r2SCAN+rVV10 gives the reaction Mg-O-H* + TiCl4 → Mg-O-TiCl3* + HCl (next cycle's ligand exchange; following O-H* + MgCp2 → O-Mg(C5H5)* + CpH and then O-Mg(C5H5)* + H2O → O-Mg(OH)* + CpH; the grafted Mg is bonded to two O and one OH of the surface) on α-cristobalite SiO2(101) at a hydroxyl coverage of 4.9 nm⁻² (one OH per silanol Si) (1.63 nm² supercell) (remark: the reference surface relaxed to a lower form; the starting fragment isn't quite the equation's) a saddle-point distance R(H···Cl) of the bond formed in the reaction of 1.70 Å, a saddle-point distance R(Ti···O) of the bond formed in the reaction of 1.80 Å, a TS bond length of the scissile O-H bond of 1.10 Å and a TS bond length of the scissile Ti-Cl bond of 3.23 Å.
PBEsol gives the band of the rock of CH3 bonded to Si (mixed with the bend of OH bonded to two Al; the highest in wavenumber of 3 such; 2 modes per cell) at the reacting site before the step O-SiMe3* + Al2Me6 → O-Al2Me5* + SiMe4 (earlier: SiMe3(NMe2) binds at O-H and loses NMe2 as HNMe2) on hydroxylated α-Al2O3(0001) surface with 15.3 bridging OH groups per nm² (cell area 1.4 nm²) (remark: not checked against measurements) an absolute IR intensity A per cell (E-field perpendicular to the surface) of 7.2 km/mol.
TASK on r2SCAN+rVV10 geometries predicts that zinc-doped γ-InSe, R3m, with Zn substituting for 6.25% of the In atoms (1.1×10²¹ /cm³) (bulk, neutral dopants in a periodic supercell, site with 3 Se and 1 In neighbors below the layer midplane (along z), pristine r2SCAN+rVV10 lattice constants, 3m site symmetry, SOC neglected) (remark: the same calculation in HSE06 missed its lab check; another form is close in energy, and other methods may prefer it; the mass is rough, as the band is strongly mixed) has a hole conductivity effective mass of 0.677 m_0 and an unscreened plasma frequency of 1.47 eV.
HSE06 predicts that Mn on Ga's site next to a vacancy of N in wurtzite GaN [P63mc] (net spin 5 μB at charge 0 and 4 μB at charge -1) (remark: such values missed their lab check) has a PL band width W(0 K) for hole capture by the -1 state of 0.39 eV.
optB88-vdW//rev-vdW-DF2 predicts that oxygen loss from adsorbed HCHO (HCHO* → CH2* + O*) on the Ru(0001) slab carrying 1.9 preadsorbed C5H4Me groups per nm² (surface cell area 1.59 nm²) (remark: the same calculation in rev-vdW-DF2 missed its lab check on clean surfaces' barriers; any barrier to entering the layer is left out) has a transition-state energy referenced to the vapour-phase reactant of -0.62 eV.
r²SCAN predicts that the Zr–Ge complex (Zr_Y–Ge_Y) in cubic yttrium oxide (energetically preferred configuration in each charge state) (remark: its two charges lie on unlike sites or axes; not checked against measurements) has an acceptor level (0/-) above Ev of 4.00 eV, a shift per unit pressure of the (0/-1) defect level measured from the valence band edge, ET − EV of 27 meV/GPa and a shift per unit pressure of the (0/-1) trap depth measured from the conduction band edge, EC − ET of 0 meV/GPa.
r²SCAN gives GaN (P63mc) with Ti on 2.78% of the Ga sites (1.2×10²¹ cm⁻³) (periodic array of neutral dopants, at the undoped r2SCAN lattice, site symmetry m, no spin-orbit coupling) (remark: not checked against measurements; another form is close in energy, and other methods may prefer it; dopant states pin the Fermi level, so the carrier count is an estimate) a Ti character at the bottom of the conduction band of 0.4 % and an Ec(minority spin) − Ec(majority spin) of 0.008 eV.
HSE06 on r2SCAN+rVV10 geometries gives antipolar orthorhombic (Pbca) Hf0.5Zr0.5O2 (clamped to the polar phase's (011) plane at -1% biaxial strain, in its own lowest orientation, one quasi-random Hf16Zr16O64 cell) (remark: not checked against measurements) a highest occupied state relative to that of the polar Pca2_1 film (anion alignment) of -0.14 eV and a ΔEC relative to the polar Pca21 film (aligned at the anions) of -0.17 eV.
HSE06 gives interstitial O in amorphous In-Ga-Zn oxide (In:Ga:Zn = 1:1:4) (at a site where it rests at charge 0 as a peroxide ion, with O bonded to Zn at 2.00 Å, In at 2.20 Å, and O bonded to Zn at 1.97 Å, Zn at 1.99 Å) (remark: a learned potential made the glass; not checked against measurements, and a related check on crystals missed; a single hole may be bound too weakly; one site in one model; includes a lasting rearrangement of the glass; a lower form of another sort isn't counted) an effective electron correlation energy (U) of -0.73 eV.
LC-ωPBE-D3(BJ)/SMD//B3LYP-D4 gives the aqueous cleavage of the Ge-O bond of Ge(OH)3-OSiH3 (a cluster model of SiGe's oxide) by HF (no further explicit waters, etchant at 1 mol/L, associative path) (remark: this method missed its lab check; the change with temperature is unreliable) a log10 of the Eyring rate constant per bond (s⁻¹) at 80 °C and 1 M etchant of 1.1.
RPBE//rev-vdW-DF2 predicts that the reaction Rh(cod)(Cp)* → Rh(cyclo[CCHCHCHCH])(cod)* + H* on Rh(211) precovered with 7.9 NH per nm² (1.78 nm² cell, cod: 1,5-cyclooctadiene) (remark: the reactant is unbound in this method, so this means little) has an activation barrier relative to the adsorbed reactant of 1.13 eV.
r2SCAN ΔSCF on HSE06 geometries gives an O atom (bonded to 1 Fe at 2.07 Å and 3 In at 2.16 to 2.20 Å; bonded to the added Fe; 5.1 Å into the bixbyite In2O3 from the interface) at Fe on In's site with added H (charge +1; spin moment 5 μB; 3.8 Å into the bixbyite In2O3 from the interface) in a stack of amorphous-Al2O3/bixbyite-In2O3(001) stack (remark: atoms' shifts narrowly missed their lab check; one small model of the interface; the mean of any spin-split line) a ΔBE (O 1s, same atom, with defect minus without) of 0.44 eV.